First-principles data

Task: estimate the PBEsol result for YAgPb in P-62m (r2SCAN structure).
Answer: product ρλ of resistivity and mean free path (constant mean free path, along a) 128 ×10⁻¹⁶ Ω m², product ρλ of resistivity and mean free path (constant mean free path, along c) 52.4 ×10⁻¹⁶ Ω m² and product ρλ of resistivity and mean free path (constant mean free path, from the conductivity's mean over directions) 86.5 ×10⁻¹⁶ Ω m²

Task: estimate the HSE06-D3(BJ)//r²SCAN+rVV10 result for the etch step (*Si)SnF3 + HF(g) → *SiH + SnF4(g) (HF breaking the last Sn-Si back bond; once the site has reacted with 2 F2; Sn in place of the reacting Si atom) on Si(100)-(2×1), with one F on each dimer atom (1.18 nm² cell) (remark: r2SCAN+rVV10 missed its lab check on barriers; may include the relief of strain in an etched pit).
Answer: reverse barrier (from the adsorbed products) 1.22 eV

Task: estimate the r²SCAN+rVV10 result for diethyl disulfide adsorbed on amorphous Al2O3 with 7.2 OH per nm² (1.11 nm² cell) (remark: one patch of a glass that a learned potential made; the slab has a lower form).
Answer: change in the cell's dipole moment on adsorption (positive if its positive end points outward) 0.22 e Å, zero-point correction to the adsorption energy 0.04 eV and harmonic entropy of adsorption (250 °C, 1 bar) -176 J/(mol K)

Task: estimate the r²SCAN+rVV10 result for wurtzite ZnO with Be on 8.33% of the cation sites ((0001) film at -3% biaxial strain, one quasi-random Zn44Be4O48 cell).
Answer: mean Born effective charge of Zn (perpendicular to c) 2.03 e, mean Born effective charge of Zn (along c) 2.16 e, mean Born effective charge of Be (perpendicular to c) 1.93 e, mean Born effective charge of Be (along c) 2.03 e, mean Born effective charge of O (perpendicular to c) -2.02 e and mean Born effective charge of O (along c) -2.15 e

Q: What does PBEsol give for Cu at the Σ3(112)[1-10] symmetric tilt GB in fcc Ir (1.38 solute atoms per nm²) (remark: the same calculation in r2SCAN missed its lab check)?
A: The segregation energy from its most stable site in bulk Ir (negative if bound) (most stable site) is -0.20 eV.

Task: estimate the r²SCAN+rVV10//rev-vdW-DF2 result for adsorbed SiH4 on Rh(111) with preadsorbed Si at 9.9 atoms/nm² (1.01 nm² cell) (remark: the same calculation in rev-vdW-DF2 missed its lab check on clean surfaces; the slab's lower magnetic state isn't used).
Answer: adsorption energy (negative if bound) -0.25 eV

Q: What does HSE06//r²SCAN+rVV10 give for the reaction HF(g) → HF(surface, split or whole) on F-containing a-SiO2 with 2.8 HF/nm² adsorbed (rearranged structure) (1.45 nm² cell) (remark: not checked against measurements; a rebuilt layer, which a real surface needn't reach; one patch of a glass that a learned potential made)?
A: The mean reaction energy (from zero up to this coverage) is -0.62 eV and the mean reaction energy (from 1.4 per nm² up to this coverage) is -0.45 eV.

Q: What does transition-state theory on r²SCAN+rVV10 give for the reaction Ge-H* + SiMe3(NMe2) → Ge-SiMe3* + HNMe2 (SiMe3(NMe2) = (dimethylamino)trimethylsilane) on Si0.5Ge0.5(100)-2×1 surface with one hydrogen atom bonded to each end of every dimer (1.22 nm² cell, gas at 10 Pa) (remark: this method missed its lab check on sticking probabilities; one random arrangement of the alloy)?
A: The Arrhenius activation energy of the reaction from the adsorbed state (250 °C) is 1.05 eV, the log10 of the prefactor of the reaction from the adsorbed state in s⁻¹ (250 °C) is 11.0, the log10 of the rate constant of the reaction from the adsorbed state in s⁻¹ (250 °C) is 0.9, the log10 of the reverse rate constant in s⁻¹ (250 °C) is 1.8 and the log10 of the reaction probability per collision (250 °C) is -12.5.

Task: estimate the r2SCAN result for a N-on-O substitution paired with a N-on-O substitution (NO–NO) in ordered Hf0.5Zr0.5O2 in Pc (polar orthorhombic phase, Hf and Zr in alternate (001) planes, charge +4, at a 4-fold site of O, C1 symmetry, atom: one of the defect's two N, with 1 N, 2 Hf and 1 Zr as neighbours).
Answer: on-site force constant (stiffest axis, with all other atoms held) 129.2 eV/Å², on-site force constant (middle axis, with all other atoms held) 8.34 eV/Å² and on-site force constant (softest axis, with all other atoms held) 3.14 eV/Å²

Task: estimate the r²SCAN ΔSCF result for an O atom (bonded to 4 Al at 1.79 to 2.13 Å; 3.4 Å into the amorphous Al2O3 from the electrode's outer plane) in a stack of a-Al2O3 between two Mo(110) contacts (6.2 extra O/nm²) (remark: atoms' shifts narrowly missed their lab check; one small model of the interface; the stack has a lower, rebuilt form; the shift's zero is unsure by a few tenths of an eV).
Answer: core-level O 1s binding-energy shift (relative to the mean line 3 to 5.5 Å from the metal in the amorphous Al2O3) 0.32 eV

Q: What does r²SCAN+rVV10 give for the reaction Hf-O + HCl → Hf-Cl + H-O of one molecule with one Hf-O bond in amorphous-phase HfSiO4 (at one 2 Å bond picked for a low transition state, with the attacked Hf bonded to 6 O, and the leaving O to 1 Si and 1 Hf at an angle of 164° to the bond) (remark: a learned potential made the glass; other bonds change too; the molecule falls apart with no barrier; the attacked bond doesn't fully break)?
A: The zero-point correction to the reaction energy (from the free gas and the empty glass) is 0.15 eV.

Task: estimate the PBE0-D3(BJ) result for the gas-phase reaction PBr2 → PBr + Br.
Answer: P-Br distance to the leaving ligand in the reactant 2.199 Å, total Wiberg-Mayer bond order to the leaving ligand 1.10, relaxed force constant of the bond that breaks 222 N/m, Bader charge on the leaving ligand in the reactant -0.36 e and electronic dissociation energy to unrelaxed fragments 284 kJ/mol

Q: What does LDA give for monoclinic (P21/c) HfO2 with La on 6.25% of the cation sites and compensating vacancies on 1.56% of the O sites (clamped to the polar phase's (001) plane at +2% biaxial strain, in its own lowest orientation, one quasi-random Hf30La2O63 cell) (remark: not checked against measurements)?
A: The shortest edge of the pseudocubic cell is 5.101 Å, the middle edge of the pseudocubic cell is 5.103 Å and the longest edge of the pseudocubic cell is 5.315 Å.

Q: What does rev-vdW-DF2 give for TiBr3 in R-3 (remark: has imaginary modes; open d shells are described poorly without a U; only collinear orders in a small cell were searched)?
A: The net magnetic moment per formula unit is 1 μB and the largest atomic moment is 0.91 μB.

Task: estimate the a collision-limit estimate on ωB97M(2)//PBE0-D3(BJ) result for the gas-phase reaction SbMeCl2 → SbCl2 + Me (remark: not checked against measurements).
Answer: log10 of an upper bound on the high-pressure rate constant in s⁻¹ (200 °C) -10.1, log10 of an upper bound on the high-pressure rate constant in s⁻¹ (300 °C) -5.2 and log10 of an upper bound on the high-pressure rate constant in s⁻¹ (400 °C) -1.8

Task: estimate the rev-vdW-DF2 on r²SCAN+rVV10 geometries result for the reaction Si-H + H2O → Si-OH + H2 of one molecule with one Si-H bond in Si-rich a-SiN:H with 13 at.% H (Si52N56H16 model) (at the bond with the lowest transition state found) (remark: barely checked against measurements; the glass is a bond-switching model; probably about 0.2 eV too low, to judge by coupled cluster on molecules).
Answer: activation barrier (from the molecule's lowest state beside the bond) 0.69 eV

Task: estimate the LAK + a wind-force scattering model result for the jump of one solute Ni atom into a neighboring Al vacancy in Al in Fm-3m (2.83 Å jump with fractional vector 0, 0.5, 0.5) (remark: the same calculation in r2SCAN missed its lab check).
Answer: electron-wind coefficient K, the wind's effective charge times the resistivity (negative if pushed along the electron flow) (current along the jump) -269 μΩ cm

Task: estimate the ωB97X-D3(BJ) result for gaseous AlF3(SMe2)⁺ (doublet, in loosely held pieces, cation of: (dimethyl sulfide)trifluoroaluminium).
Answer: zero-point energy 2.281 eV

Task: estimate the ωB97M-V//ωB97X-D3(BJ) result for gaseous Rh(O2CH)3 (name: tris(formato)rhodium).
Answer: Rh 4d share of the extra electron's orbital in the relaxed anion 82 %, O 2p share of the extra electron's orbital in the relaxed anion 15 % and root-mean-square radius of the extra electron's orbital in the relaxed anion 1.3 Å

Task: estimate the G0W0@r²SCAN + r²SCAN relaxation energies result for a B-on-O substitution (BO) in bixbyite scandium oxide (remark: the host's gap may be too narrow; not converged with the cell's size; not checked against measurements).
Answer: transition level above valence band (0/-1) 4.46 eV and transition level above valence band (-1/-3) 5.61 eV

Q: What does r²SCAN+rVV10 with PBEsol's Born charges and ε∞ give for SrTiO3 (perovskite, 4 f.u. cell, 1 La in place of Sr, 1 Al in place of Ti) (lowest arrangement found, (001) film at +2% biaxial strain, space group P1, pseudocubic axes a ≤ b, single domain at 0 K and fixed strain) (remark: this method missed its lab check; functionals disagree on how polar it is; for one orientation of the dopants; the cell is polar, so this may be a frozen ferroelectric's response; omits the quantum motion that keeps real SrTiO3 non-polar)?
A: The permittivity between fields of ±1 MV/cm (normal to the film) is 51.3, the polarization induced by 1 MV/cm (normal to the film, in the stiffer sense) is 4.43 μC/cm² and the energy density stored at 1 MV/cm (normal to the film, in the stiffer sense) is 2.20 J/cm³.

Task: estimate the a collision-limit estimate on PBE0-D3(BJ) result for the gas-phase reaction LiMe → Li + Me (remark: not checked against measurements).
Answer: log10 of an upper bound on the high-pressure rate constant in s⁻¹ (200 °C) -4.4, log10 of an upper bound on the high-pressure rate constant in s⁻¹ (300 °C) -0.9 and log10 of an upper bound on the high-pressure rate constant in s⁻¹ (400 °C) 1.6

Task: estimate the ωB97X-D3(BJ) result for gaseous InH(NEtMe) (name: (ethylmethylamido)hydridoindium).
Answer: In-H distance (center to ligand) 1.764 Å, In-N distance 2.035 Å and H-In-N angle 112 degrees

Q: What does LDA give for layered hexagonal (held flat) AlN with Y on 50% of the cation sites (stress-free, one quasi-random Al24Y24N48 cell) (remark: not checked against measurements)?
A: The energy relative to the wurtzite phase is 114.3 meV per formula unit.

Task: estimate the ωB97X-D3(BJ) result for gaseous Hf(SiH3)(OMe)3⁻ (doublet, anion of: trimethoxo(silyl)hafnium) (remark: the ion is at best metastable).
Answer: Hirshfeld charge on the Hf atom 0.47 e, Hirshfeld charge on the silyl ligand -0.49 e, least positive Hirshfeld charge on one methoxo ligand -0.35 e, most positive Hirshfeld charge on one methoxo ligand -0.31 e, Hirshfeld spin population on the Hf atom 0.75 and Hirshfeld spin population on the silyl ligand 0.14

Q: What does ωB97M-V//ωB97X-D3(BJ) give for gaseous CH2(SiH3)2 (name: 1,3-disilapropane)?
A: The vertical ionization energy is 10.97 eV and the adiabatic ionization energy is 9.93 eV.

Task: estimate the LAK on r²SCAN geometries result for an O atom (bonded to 2 Ga and 1 Zn; to 2 Ga and 2 Zn without the defect; 3.98 Å from the defect) at interstitial H (charge +1; as a hydroxyl; nearest metals Zn at 2.3 Å, Zn at 2.4 Å, Ga at 2.5 Å, Zn at 2.5 Å and Zn at 2.6 Å) in amorphous Ga-Zn-O with Ga:Zn = 1:2 (remark: such values missed their lab check; a learned potential made the glass).
Answer: quadrupole coupling C_Q of ¹⁷O 5.09 MHz

Task: estimate the PBEsol ΔSCF on r²SCAN+rVV10 geometries result for an N atom (bonded to 2 C and Hf, and to W of the surface; one of 3 alike) of intact adsorbed HfCp(NMe2)3 on bare W(110) (coverage 0.88 per nm²) (remark: its lab check passed, but had no case like this).
Answer: core-level N 1s binding energy (from the Fermi level, calibrated to one measured line) 399.05 eV

Task: estimate the transition-state theory with Eckart tunneling on ωB97M-V//ωB97X-D3(BJ) result for the gas-phase oxidative addition Ir(EtCp) + NH3 → IrH(EtCp)(NH2) (remark: this method missed its lab check on rates; in ωB97M-V at 300 °C it's limited by collisions, so only an upper bound; needs a change of spin, so may be far slower; overstated, as the saddle lies below the reactants; may be far slower at low pressure; strong spin-orbit coupling is left out).
Answer: log10 of the rate constant in cm³ molecule⁻¹ s⁻¹ (100 °C, triplet path, high-pressure limit) -9.3, log10 of the rate constant in cm³ molecule⁻¹ s⁻¹ (200 °C, triplet path, high-pressure limit) -9.2, log10 of the rate constant in cm³ molecule⁻¹ s⁻¹ (300 °C, triplet path, high-pressure limit) -9.2 and log10 of the rate constant in cm³ molecule⁻¹ s⁻¹ (400 °C, triplet path, high-pressure limit) -9.3

Task: estimate the r²SCAN+rVV10 result for the reaction Si-N + HF → Si-F + H-N of one molecule with one Si-N bond in hydrogenated amorphous silicon nitride (SiN:H) with 20% H (modelled as Si44N62H26) (at one 1.79 Å bond picked for a low transition state, with the attacked Si bonded to 1 H and 3 N, and the leaving N to 1 H and 2 Si at angles of 109° and 136° to the bond) (remark: this method missed its lab check on reaction energies; the glass is a bond-switching model; the molecule falls apart with no barrier).
Answer: reaction energy (from the free gas and the empty glass, negative if favourable) -1.80 eV

Task: estimate the ωB97M-V/SMD//B3LYP-D4 result for the aqueous cleavage of the Si-O bond of Si(CH3)-O at a corner of the cage Si4O6, whose other corners bear H (a cluster model of a low-k organosilicate) by OH⁻ (3 further explicit waters, etchant at 1 mol/L, associative path) (remark: this method missed its lab check).
Answer: electronic energy of the reactant complex relative to the separated reactants -25.8 kJ/mol, electronic energy of the first transition state relative to the separated reactants (Si-O forms) -14.1 kJ/mol, electronic energy of the intermediate relative to the separated reactants (adduct) -75.4 kJ/mol, electronic energy of the second transition state relative to the separated reactants (Si-O breaks) -73.6 kJ/mol and electronic energy of the product complex relative to the separated reactants -149.6 kJ/mol

Task: estimate the RPBE//rev-vdW-DF2 result for RuOF3* → RuOF2* + F* on Ru(0001).
Answer: activation barrier from the adsorbed reactant 0.45 eV